Calculated properties

gaseous Y(NH2)(NMe2)2, name: amidobis(dimethylamido)yttrium / ωB97X-D3(BJ) / ZPE 5.070 eV
4H-SiC, F–Sc defect pair (F<sub>i</sub>–Sc<sub>Si</sub>), 4H polytype, charge +1, spin 1/2, on the quasi-cubic site of Si, about Cs symmetry, nucleus: Sc with 1 F at 1.88 Å, 4 C at 2.06 to 2.20 Å and 3 Si at 2.60 Å, part of the defect, 2.17 Å from the atom with the most spin / HSE06 hybrid DFT (remark: transition-metal guests' couplings missed their lab check) / isotropic component of the ⁴⁵Sc hyperfine interaction 28.9 MHz / axial ⁴⁵Sc HFC parameter b (A<sub>∥</sub> = A<sub>iso</sub> + 2b) 28.1 MHz
Ir(111) (clean surface), ordered monolayer of the phosphonic acid C12H24F3O3P (R-PO(OH)2 → RPO3H* + ½ H2, R = 12,12,12-trifluorododecyl), 4.49 molecules per nm², 2 per cell / BEEF-vdW on rev-vdW-DF2 geometries (remark: not checked against measurements) / substrate workfunction (WF) before SAM deposition 5.72 eV
hcp Ti(0001) / Al-terminated θ-CuAl2(110) junction, listed from the bottom up, matched at 3:1 surface cells, strained by up to 3%, close-packed rows parallel / PBEsol + Landauer transport (remark: the same calculation in r2SCAN missed its lab check on sharp joins of pure metals; an idealized interface; a layer is distorted or partly rebuilt; may not be converged; its magnetic state is unsure) / spin-resolved specific resistance (spin up) 11.7 fΩ m² / RA_↓ 11.6 fΩ m²